## ZnNi2W (P4/mmm, no. 123)
r2SCAN meta-GGA results
W-5d N(E_F) per eV per W atom: 0.87
Ni-3d N(E_F) per eV per Ni atom: 0.62
Zn-3d N(E_F) per eV per Zn atom: 0.009

## MgCu6Ga6 (Immm)
r2SCAN meta-GGA results
Cu-3d N(E_F) per eV per Cu atom: 0.10
Ga-4s N(E_F) per eV per Ga atom: 0.089
Ga-4p N(E_F) per eV per Ga atom: 0.34

## L12 GaNi3
r2SCAN meta-GGA results
Ni-3d N(E_F) per eV per Ni atom: 0.55
Ga-4s N(E_F) per eV per Ga atom: 0.12
Ga-4p N(E_F) per eV per Ga atom: 0.14

## Zn17MgY (R3m, no. 160)
r2SCAN meta-GGA results
Y-4d N(E_F) per eV per Y atom: 0.64
Zn-3d N(E_F) per eV per Zn atom: 0.006

## Au5Sn2Sb2 (C2/m)
r²SCAN+rVV10 results
Au-5d N(E_F) per eV per Au atom: 0.10
Sn-5s N(E_F) per eV per Sn atom: 0.079
Sn-5p N(E_F) per eV per Sn atom: 0.48
Sb-5s N(E_F) per eV per Sb atom: 0.051
Sb-5p N(E_F) per eV per Sb atom: 0.47

## CaCu2Ga5 (Immm)
r2SCAN meta-GGA results
Ca-3d N(E_F) per eV per Ca atom: 0.21
Cu-3d N(E_F) per eV per Cu atom: 0.082
Ga-4s N(E_F) per eV per Ga atom: 0.071
Ga-4p N(E_F) per eV per Ga atom: 0.22

## C14 Ir2Mg
r2SCAN meta-GGA results
Ir-5d N(E_F) per eV per Ir atom: 0.95

## AlPtTa2 (Immm, no. 71)
r2SCAN meta-GGA results
Ta-5d N(E_F) per eV per Ta atom: 0.67
Pt-5d N(E_F) per eV per Pt atom: 0.25
Al-3p N(E_F) per eV per Al atom: 0.25

## ordered Hf0.75Zr0.25V2 (P3m1, no. 156)
r2SCAN meta-GGA results
Hf-5d N(E_F) per eV per Hf atom: 1.28
Zr-4d N(E_F) per eV per Zr atom: 1.09
V-3d N(E_F) per eV per V atom: 1.02

## Ru2Rh9Pt (P4/mmm)
r2SCAN meta-GGA results
Ru-4d N(E_F) per eV per Ru atom: 1.33
Rh-4d N(E_F) per eV per Rh atom: 1.03
Pt-5d N(E_F) per eV per Pt atom: 0.73

## Rh6La4O19 (I23, no. 197)
r2SCAN meta-GGA results
La-5d N(E_F) per eV per La atom: 0.055
La-4f N(E_F) per eV per La atom: 0.020
Rh-4d N(E_F) per eV per Rh atom: 0.77
O-2p N(E_F) per eV per O atom: 0.16

## Pd5MnSc2 (Pbam, no. 55)
r2SCAN meta-GGA results
Sc-3d N(E_F) per eV per Sc atom: 0.35
Mn-3d N(E_F) per eV per Mn atom: 0.64
Pd-4d N(E_F) per eV per Pd atom: 0.12

## Pb4BaCs2 (Cmcm, no. 63)
r2SCAN meta-GGA results
Ba-5d N(E_F) per eV per Ba atom: 0.39
Pb-6s N(E_F) per eV per Pb atom: 0.020
Pb-6p N(E_F) per eV per Pb atom: 0.26

## NiLaBaO4 (I4mm, no. 107)
r²SCAN+U results
Ba-5d N(E_F) per eV per Ba atom: 0.013
La-5d N(E_F) per eV per La atom: 0.014
La-4f N(E_F) per eV per La atom: 0.005
Ni-3d N(E_F) per eV per Ni atom: 0.19
O-2p N(E_F) per eV per O atom: 0.15

## MgPd2In6 (C2/m)
r2SCAN meta-GGA results
Pd-4d N(E_F) per eV per Pd atom: 0.17
In-5s N(E_F) per eV per In atom: 0.11
In-5p N(E_F) per eV per In atom: 0.36

## SrYCu2 (Amm2)
r2SCAN meta-GGA results
Sr-4d N(E_F) per eV per Sr atom: 0.65
Y-4d N(E_F) per eV per Y atom: 1.33
Cu-3d N(E_F) per eV per Cu atom: 0.070

## Ca2Ni3RhP4 (P-4m2)
r2SCAN meta-GGA results
Ca-3d N(E_F) per eV per Ca atom: 0.27
Ni-3d N(E_F) per eV per Ni atom: 0.61
Rh-4d N(E_F) per eV per Rh atom: 0.90
P-3p N(E_F) per eV per P atom: 0.40

## Ga12Zn5Cu2 (C2/m, no. 12)
r2SCAN meta-GGA results
Cu-3d N(E_F) per eV per Cu atom: 0.095
Zn-3d N(E_F) per eV per Zn atom: 0.011
Ga-4s N(E_F) per eV per Ga atom: 0.083
Ga-4p N(E_F) per eV per Ga atom: 0.26

## La2Rh3PtGe4 (P-4m2)
r2SCAN meta-GGA results
La-5d N(E_F) per eV per La atom: 0.63
La-4f N(E_F) per eV per La atom: 0.067
Rh-4d N(E_F) per eV per Rh atom: 0.55
Pt-5d N(E_F) per eV per Pt atom: 0.41
Ge-4s N(E_F) per eV per Ge atom: 0.027
Ge-4p N(E_F) per eV per Ge atom: 0.38

## ordered ScZr0.5Ti0.5N2 (P2/m, no. 10)
r2SCAN meta-GGA results
Sc-3d N(E_F) per eV per Sc atom: 0.25
Zr-4d N(E_F) per eV per Zr atom: 0.39
Ti-3d N(E_F) per eV per Ti atom: 0.98
N-2p N(E_F) per eV per N atom: 0.089

## AuPt3La2Si4 (P-4m2, no. 115)
r2SCAN meta-GGA results
La-5d N(E_F) per eV per La atom: 0.63
La-4f N(E_F) per eV per La atom: 0.098
Pt-5d N(E_F) per eV per Pt atom: 0.23
Au-5d N(E_F) per eV per Au atom: 0.13
Si-3p N(E_F) per eV per Si atom: 0.34

## Al4AgCu3Ca2 (P-4m2, no. 115)
r2SCAN meta-GGA results
Ca-3d N(E_F) per eV per Ca atom: 0.50
Cu-3d N(E_F) per eV per Cu atom: 0.10
Ag-4d N(E_F) per eV per Ag atom: 0.075
Al-3p N(E_F) per eV per Al atom: 0.65

## AlZn3La2 (Fmmm, no. 69)
r2SCAN meta-GGA results
La-5d N(E_F) per eV per La atom: 1.31
La-4f N(E_F) per eV per La atom: 0.090
Zn-3d N(E_F) per eV per Zn atom: 0.013
Al-3p N(E_F) per eV per Al atom: 0.62

## RhMnCa2O6 (C2/m, no. 12)
r²SCAN+U results
Ca-3d N(E_F) per eV per Ca atom: 0.038
Mn-3d N(E_F) per eV per Mn atom: 0.059
Rh-4d N(E_F) per eV per Rh atom: 1.80
O-2p N(E_F) per eV per O atom: 0.28